Calculated properties

r2SCAN+rVV10 gives glassy Ta0.58Bi0.25Zn0.09Al0.08Ox (remark: a learned potential made the glass) a density of 7.739 g/cm³, a Young's modulus of 89.8 GPa, a mean coordination of the cations of 5.58, a mean bond length of 2.064 Å and a formation energy of -2.63 eV/atom.

r2SCAN+rVV10 predicts that amorphous Si11As6Se83 (remark: a learned potential made the glass) has a density of 3.917 g/cm³, a Young's modulus of 11.9 GPa, a mean coordination of 2.28, a mean bond length of 2.343 Å and a formation energy of -0.0973 eV/atom.

a learned potential gives glassy Ga–Ge–As–S (12 at.% Ga, 33 at.% Ge, 15 at.% As and 40 at.% S) a density of 3.874 g/cm³, a number density of 41.37 atoms/nm³ and a mean coordination of 3.14.

r2SCAN+rVV10 gives glassy hafnium lutetium oxynitride (Hf0.64Lu0.36O0.728N0.728) (remark: a learned potential made the glass) a density of 9.849 g/cm³, a Young's modulus of 146 GPa, a mean coordination of the cations of 5.65, a mean bond length of 2.180 Å and a formation energy of -2.69 eV/atom.